Calculated properties

According to HSE, rhombohedral LiMn2FeO6 in R3 has a max. atomic moment of 3.92 μ_B, a saturation magnetisation μ_0M_s of 0.13 T and a lowest energy among non-FM spin configurations, referenced to FM of -45 meV per magnetic atom.

At the r²SCAN level, monoclinic MgNi2O4 in P2/m shows a max. atomic moment of 1.65 μ_B, a saturation magnetisation μ_0M_s of 0.00 T and a lowest energy among non-FM spin configurations, referenced to FM of -9 meV per magnetic atom.

At the r²SCAN level, V2TcOs in Fm-3m shows a max. atomic moment of 0.44 μ_B, a saturation magnetisation μ_0M_s of 0.13 T, an absolute DOS spin polarization at EF of 59 % and a lowest energy among non-FM spin configurations, referenced to FM of 5 meV per magnetic atom.

At the r²SCAN level, orthorhombic Ba3Cd in Cmcm shows a max. atomic moment of 0.22 μ_B, a saturation magnetisation μ_0M_s of 0.04 T and an absolute DOS spin polarization at EF of 27 %.

At the r²SCAN+rVV10 level, monoclinic VOBrCl in C2 shows a max. atomic moment of 0.71 μ_B, a saturation magnetisation μ_0M_s of 0.00 T and a lowest energy among non-FM spin configurations, referenced to FM of -10 meV per magnetic atom.

According to r²SCAN, tetragonal LaOsN in P42/mmc (remark: the magnetic order is undecided) has a max. atomic moment of 0.12 μ_B, a saturation magnetisation μ_0M_s of 0.03 T, an absolute DOS spin polarization at EF of 18 % and a lowest energy among non-FM spin configurations, referenced to FM of 3 meV per magnetic atom.

At the HSE level, rhombohedral AuCrTeSe in R3m shows a max. atomic moment of 3.10 μ_B, a saturation magnetisation μ_0M_s of 0.00 T and a lowest energy among non-FM spin configurations, referenced to FM of -1 meV per magnetic atom.

According to r²SCAN, tetragonal LiTi2WIn2 in P4/mmm (remark: the magnetic order is undecided) has a max. atomic moment of 0.12 μ_B, a saturation magnetisation μ_0M_s of 0.03 T, an absolute DOS spin polarization at EF of 9 % and a lowest energy among non-FM spin configurations, referenced to FM of 0.8 meV per magnetic atom.

According to r²SCAN, hexagonal KZr2Te3 in P-6m2 (remark: the magnetic order is undecided) has a max. atomic moment of 0.33 μ_B, a saturation magnetisation μ_0M_s of 0.07 T, an absolute DOS spin polarization at EF of 33 % and a lowest energy among non-FM spin configurations, referenced to FM of 0.0 meV per magnetic atom.

According to r²SCAN, orthorhombic SmCrSe3 in Pnma (remark: 4f moments left out) has a max. atomic moment of 2.88 μ_B, a saturation magnetisation μ_0M_s of 0.00 T and a lowest energy among non-FM spin configurations, referenced to FM of -14 meV per magnetic atom.

According to r²SCAN, RbMoO3 in Pm-3m (remark: the magnetic order is undecided) has a max. atomic moment of 0.07 μ_B, a saturation magnetisation μ_0M_s of 0.02 T, an absolute DOS spin polarization at EF of 4 % and a lowest energy among non-FM spin configurations, referenced to FM of 2 meV per magnetic atom.

According to r²SCAN, monoclinic NaMnCdGe2 in P21/m has a max. atomic moment of 3.81 μ_B, a saturation magnetisation μ_0M_s of 0.00 T, an absolute DOS spin polarization at EF of 0.0 % and a lowest energy among non-FM spin configurations, referenced to FM of -116 meV per magnetic atom.

At the r²SCAN level, hexagonal TaVN2 in P-6 (remark: the magnetic order is undecided) shows a max. atomic moment of 0.20 μ_B, a saturation magnetisation μ_0M_s of 0.00 T, an absolute DOS spin polarization at EF of 0.0 % and a lowest energy among non-FM spin configurations, referenced to FM of -1 meV per magnetic atom.

According to r²SCAN, Nb4CoGe in I422 has a max. atomic moment of 1.04 μ_B, a saturation magnetisation μ_0M_s of 0.00 T, an absolute DOS spin polarization at EF of 0.0 % and a lowest energy among non-FM spin configurations, referenced to FM of -45.5 meV per magnetic atom.

At the r²SCAN level, trigonal Ag9Cu8Ga21O36 in P-3m1 (remark: the magnetic order is undecided) shows a max. atomic moment of 0.06 μ_B, a saturation magnetisation μ_0M_s of 0.00 T and an absolute DOS spin polarization at EF of 29 %.

At the r²SCAN level, trigonal Ca4Mg2N3 in P-3m1 shows a max. atomic moment of 0.05 μ_B, a saturation magnetisation μ_0M_s of 0.00 T, an absolute DOS spin polarization at EF of 0.0 % and a lowest energy among non-FM spin configurations, referenced to FM of -15 meV per magnetic atom.

According to r²SCAN, cubic RaAc3 in Pm-3m (remark: the magnetic order is undecided) has a max. atomic moment of 0.10 μ_B, a saturation magnetisation μ_0M_s of 0.04 T, an absolute DOS spin polarization at EF of 11 % and a lowest energy among non-FM spin configurations, referenced to FM of 1 meV per magnetic atom.

At the r²SCAN level, Li2V5Os in P-4m2 shows a max. atomic moment of 1.47 μ_B, a saturation magnetisation μ_0M_s of 0.00 T, an absolute DOS spin polarization at EF of 0.0 % and a lowest energy among non-FM spin configurations, referenced to FM of -29 meV per magnetic atom.

At the r²SCAN+rVV10 level, tetragonal Ba2CuN2 in I4/mmm shows a max. atomic moment of 0.29 μ_B, a saturation magnetisation μ_0M_s of 0.11 T, an absolute DOS spin polarization at EF of 100 % and a lowest energy among non-FM spin configurations, referenced to FM of 4 meV per magnetic atom.

At the r²SCAN level, orthorhombic Er7Ni2Te2 in Imm2 (remark: 4f moments left out) shows a max. atomic moment of 0.03 μ_B, a saturation magnetisation μ_0M_s of 0.02 T and an absolute DOS spin polarization at EF of 8 %.

According to r²SCAN+rVV10, rhombohedral La4Lu in R-3m has a max. atomic moment of 0.16 μ_B, a saturation magnetisation μ_0M_s of 0.00 T, an absolute DOS spin polarization at EF of 0.0 % and a lowest energy among non-FM spin configurations, referenced to FM of -17 meV per magnetic atom.

At the r²SCAN+rVV10 level, trigonal CuFeGa2Te4 in P3m1 shows a max. atomic moment of 3.26 μ_B, a saturation magnetisation μ_0M_s of 0.00 T, an absolute DOS spin polarization at EF of 0.0 % and a lowest energy among non-FM spin configurations, referenced to FM of -250.7 meV per magnetic atom.

According to r²SCAN, tetragonal LaTc2Si2 in I4/mmm (remark: the magnetic order is undecided) has a max. atomic moment of 0.38 μ_B, a saturation magnetisation μ_0M_s of 0.00 T, an absolute DOS spin polarization at EF of 0.0 % and a lowest energy among non-FM spin configurations, referenced to FM of -2 meV per magnetic atom.

According to r²SCAN+rVV10, hexagonal LiMnSb in P63mc has a max. atomic moment of 4.18 μ_B, a saturation magnetisation μ_0M_s of 0.00 T and a lowest energy among non-FM spin configurations, referenced to FM of -141 meV per magnetic atom.

At the r²SCAN level, tetragonal WCoP in P4/nmm shows a max. atomic moment of 0.54 μ_B, a saturation magnetisation μ_0M_s of 0.00 T, an absolute DOS spin polarization at EF of 0.0 % and a lowest energy among non-FM spin configurations, referenced to FM of -5 meV per magnetic atom.

At the r²SCAN level, tetragonal Mo2CoB2 in P4/mbm (remark: the magnetic order is undecided) shows a max. atomic moment of 1.23 μ_B, a saturation magnetisation μ_0M_s of 0.00 T, an absolute DOS spin polarization at EF of 0.0 % and a lowest energy among non-FM spin configurations, referenced to FM of -3 meV per magnetic atom.

At the r²SCAN+D4 level, orthorhombic VO(OH)2 (vanadyl hydroxide) in Amm2 shows a max. atomic moment of 0.70 μ_B, a saturation magnetisation μ_0M_s of 0.00 T and a lowest energy among non-FM spin configurations, referenced to FM of -13 meV per magnetic atom.

According to r²SCAN, perovskite MgNi3C (remark: the magnetic order is undecided) has a max. atomic moment of 0.16 μ_B, a saturation magnetisation μ_0M_s of 0.12 T, an absolute DOS spin polarization at EF of 65 % and a lowest energy among non-FM spin configurations, referenced to FM of 1 meV per magnetic atom.

At the r²SCAN+rVV10 level, C15 ScCo2 shows a max. atomic moment of 1.51 μ_B, a saturation magnetisation μ_0M_s of 0.60 T, an absolute DOS spin polarization at EF of 61 % and a lowest energy among non-FM spin configurations, referenced to FM of 72 meV per magnetic atom.

According to r²SCAN, Chevrel-phase lead molybdenum sulfide (remark: the magnetic order is undecided) has a max. atomic moment of 0.12 μ_B, an absolute DOS spin polarization at EF of 11 % and a lowest energy among non-FM spin configurations, referenced to FM of 1 meV per magnetic atom.

According to r²SCAN, rhombohedral Ba3Ir4 in R-3m has a max. atomic moment of 0.64 μ_B, a saturation magnetisation μ_0M_s of 0.17 T, an absolute DOS spin polarization at EF of 10 % and a lowest energy among non-FM spin configurations, referenced to FM of 15 meV per magnetic atom.

At the r²SCAN+rVV10 level, rhombohedral LuBr in R-3m (remark: the magnetic order is undecided) shows a max. atomic moment of 0.23 μ_B, a saturation magnetisation μ_0M_s of 0.14 T, an absolute DOS spin polarization at EF of 59 % and a lowest energy among non-FM spin configurations, referenced to FM of 0.0 meV per magnetic atom.